With PBE0-D4//rev-vdW-DF2, we obtain for solid Bi(OtBu)3 (crystal type: molecular, space group: P63, formula units per primitive cell: 6) (remark: the same calculation in rev-vdW-DF2 missed its lab check on differences between like compounds) a static sublimation energy (no vibrations) of 111.2 kJ/mol, a sublimation enthalpy at 298 K of 106.3 kJ/mol and a D4 dispersion part of the static sublimation energy of 111.5 kJ/mol.

With r2SCAN-D4//rev-vdW-DF2, we obtain for the sublimation 1/2 Ir2(C3H3N2)2(CO)4(s) → IrC5H3N2O2(g) (C3H3N2 has SMILES c1cn[n-]c1) (molecular crystal, space group Pnma, 4 formula units per primitive cell, hypothetical packing copied from the Rh analogue) (remark: the same calculation in rev-vdW-DF2 missed its lab check on differences between like compounds) a static sublimation energy (no vibrations) of 197.7 kJ/mol and a sublimation enthalpy at 298 K (estimated as the static energy minus 2RT) of 192.8 kJ/mol.

Calculations on solid W(C4H6)3 (C4H6 has SMILES C=CC=C) (molecular crystal, SG P63/m, 2 f.u./primitive cell, hypothetical packing from the Mo analog, disordered structure modeled as ordered) with PBE0-D4//rev-vdW-DF2 (remark: the same calculation in rev-vdW-DF2 missed its lab check on differences between like compounds) yield a static sublimation energy (no vibrations) of 82.4 kJ/mol, a sublimation enthalpy at 298 K of 77.6 kJ/mol and a D4 dispersion part of the static sublimation energy of 95.8 kJ/mol.

With r2SCAN+rVV10//rev-vdW-DF2, we obtain for solid Hf(C11H19O2)4 (C11H19O2 has SMILES CC(C)C(=O)C=C([O-])CC(C)(C)C) (molecular crystal in the C2/c structure, primitive cell of 2 formula units) (remark: the same calculation in rev-vdW-DF2 missed its lab check on differences between like compounds) a static sublimation energy (no vibrations) of 206.3 kJ/mol and a sublimation enthalpy at 298 K of 204.1 kJ/mol.

With r2SCAN-D4//rev-vdW-DF2, we obtain for solid Ru(tfac)2(CO)2 (molecular solid, space group P-1, 2 f.u. per primitive cell, ordered approximation to the disordered crystal) (remark: the same calculation in rev-vdW-DF2 missed its lab check on differences between like compounds) a static sublimation energy (no vibrations) of 104.0 kJ/mol, a sublimation enthalpy at 298 K of 98.8 kJ/mol and a D4 dispersion part of the static sublimation energy of 63.9 kJ/mol.

Calculations on solid C8H24GeN4O4 (SMILES CN(C)[O][Ge]([O]N(C)C)([O]N(C)C)[O]N(C)C) (molecular crystal in the P-1 structure, primitive cell of 2 formula units) with r2SCAN+rVV10//rev-vdW-DF2 (remark: the same calculation in rev-vdW-DF2 missed its lab check on differences between like compounds) yield a static sublimation energy (no vibrations) of 119.3 kJ/mol and a sublimation enthalpy at 298 K (estimated as the static energy minus 2RT) of 114.4 kJ/mol.

Calculations on solid Zn(C9H16NO2)2 (C9H16NO2 has SMILES CCOC([O-])=CC(C)=NC(C)C) (molecular crystal in the P21/c structure, primitive cell of 4 formula units) with rev-vdW-DF2 (remark: this method missed its lab check on differences between like compounds; this functional's sublimation energies depend on the pseudopotentials) yield a static sublimation energy (no vibrations) of 142.4 kJ/mol, a sublimation enthalpy at 298 K (estimated as the static energy minus 2RT) of 137.4 kJ/mol, an energy to separate the crystal into unrelaxed molecules of 149.0 kJ/mol and an energy change of a free molecule on relaxing from its shape in the crystal of -6.6 kJ/mol.

With r2SCAN+rVV10//rev-vdW-DF2, we obtain for solid Au(CNtBu)(CF3) (CF3 has SMILES F[C-](F)F) (molecular solid, space group P21/c, 8 f.u. per primitive cell, ordered approximation to the disordered crystal) (remark: the same calculation in rev-vdW-DF2 missed its lab check on differences between like compounds; the crystal's structure is less sure, from a coarse mesh) a static sublimation energy (no vibrations) of 122.3 kJ/mol and a sublimation enthalpy at 298 K (estimated as the static energy minus 2RT) of 117.4 kJ/mol.

Calculations on the sublimation Zn2(C7H14NS2)4(s) → Zn2(C7H14NS2)4(g) (C7H14NS2 has SMILES CCCCCCNC(=S)[S-]) (molecular solid, space group: P-1, formula units per primitive cell: 1) with r2SCAN-D4//rev-vdW-DF2 (remark: the same calculation in rev-vdW-DF2 missed its lab check on differences between like compounds) yield a static sublimation energy (no vibrations) of 325.7 kJ/mol, a sublimation enthalpy at 298 K (estimated as the static energy minus 2RT) of 320.8 kJ/mol and a D4 dispersion part of the static sublimation energy of 180.9 kJ/mol.

With r2SCAN-D4//rev-vdW-DF2, we obtain for the sublimation 1/2 Mn2(C4H14NSi2)4(s) → MnC8H28N2Si4(g) (C4H14NSi2 has SMILES C[SiH](C)[N-][SiH](C)C) (molecular solid, space group: P-1, formula units per primitive cell: 1) (remark: the same calculation in rev-vdW-DF2 missed its lab check on differences between like compounds; the crystal's bond lengths may be wrong, to judge by measurements) a static sublimation energy (no vibrations) of 172.3 kJ/mol and a sublimation enthalpy at 298 K (estimated as the static energy minus 2RT) of 167.3 kJ/mol.

With rev-vdW-DF2, we obtain for solid Sn(Me)Cl3 (molecular crystal, space group Pna21) (remark: this method missed its lab check on differences between like compounds; this functional's sublimation energies depend on the pseudopotentials) a static sublimation energy (no vibrations) of 73.2 kJ/mol, a sublimation enthalpy at 298 K of 67.8 kJ/mol, an energy to separate the crystal into unrelaxed molecules of 84.3 kJ/mol and an energy change of a free molecule on relaxing from its shape in the crystal of -11.0 kJ/mol.

With rev-vdW-DF2, we obtain for solid Ru(C5Me5)(C5H7N2) (C5H7N2 has SMILES Cc1cc(C)[n-]n1) (molecular crystal, space group P212121, 4 formula units per primitive cell) (remark: this method missed its lab check on differences between like compounds; this functional's sublimation energies depend on the pseudopotentials) a static sublimation energy (no vibrations) of 122.1 kJ/mol, a sublimation enthalpy at 298 K of 115.5 kJ/mol, an energy to separate the crystal into unrelaxed molecules of 128.8 kJ/mol and an energy change of a free molecule on relaxing from its shape in the crystal of -6.8 kJ/mol.